Calculated properties

compound	space group	method	result
MnCo2CaO6	Cmcm, No. 63	r2SCAN meta-GGA	crystal density 4.58 g/cc; E_compound − E_competing phases -26 meV per atom; E_coh per atom 5.19 eV/atom
Ag3Cs3C16Cl6	Pm, No. 6	r²SCAN+rVV10	crystal density 3.72 g/cc; E_compound − E_competing phases 50 meV per atom; E_coh per atom 5.71 eV/atom
NiMgKF7	C2/m, No. 12	r2SCAN meta-GGA	crystal density 3.25 g/cc
CuAuI2	P-42m	r²SCAN+rVV10	crystal density 7.11 g/cc; E_compound − E_competing phases 99 meV per atom; E_coh per atom 2.75 eV/atom
Yb2Rb3H7	I4/mmm, No. 139	DFT (PBE)	crystal density 4.18 g/cc; E_compound − E_competing phases 64 meV per atom; E_coh per atom 2.11 eV/atom
FeMn3Lu2	Ama2, No. 40	r2SCAN meta-GGA	crystal density 8.87 g/cc; E_coh per atom 3.88 eV/atom; total density of states (TDOS) at E_F 1.017 per eV per atom
Cr5V3O16	C2	r²SCAN+U	crystal density 4.76 g/cc; E_compound − E_competing phases 38 meV per atom; total density of states (TDOS) at E_F 0.13 per eV per atom
Ti2Cu5I13	P1, No. 1	r2SCAN meta-GGA	crystal density 5.36 g/cc; E_compound − E_competing phases 48 meV per atom; E_coh per atom 2.76 eV/atom